1. Ni3Zn4 [P63/m], neutral C interstitial, 28-atom cell: WC electronic density of states near the Fermi level (within about 0.4 eV) 0.483 states/eV per atom
2. fluorite-type PtSn2: AM05 electronic density of states near the Fermi level (within about 0.4 eV) 0.355 states/eV per atom
3. Co2Fe3Ni2Pt7 [P4/mmm]: vdW-DF-cx electronic density of states near the Fermi level (within about 0.4 eV) 1.120 states/eV per atom, spin polarization near the Fermi level -31.97 %, max. atomic spin moment ms 2.874 Bohr magnetons
4. Ge4Sn3 [P-1], neutral tin-site vacancy (site 3 of 3), supercell of 28 atoms: optPBE-vdW electronic density of states near the Fermi level (within about 0.4 eV) 0.262 states/eV per atom